Computed values

| compound | space group | method | magnetic moment per atom [Bohr magnetons per atom] |
|---|---|---|---|
| trigonal RbFeO6I | P312 | rMS-RPBEl | 0.22 |
| tetragonal CaCoPdGe2 | I-4m2 | GGA-PBEsol | 0.15 |